Computed values

formula & space group & functional & ρ_calc [g/cm^3] & average nearest-neighbor distance [Å] & cell length a [Å] & cell parameter along the b axis [Å] & c lattice constant [Å] & mean Ge-site bond distance (CN = 6) [Å] \\
\hline
orthorhombic ordered GeS₁.₅Te₀.₅ & Pmn2₁ & rVV10 & 4.176 & 2.403 & 3.365 & 7.050 & 12.37 & 2.696 \\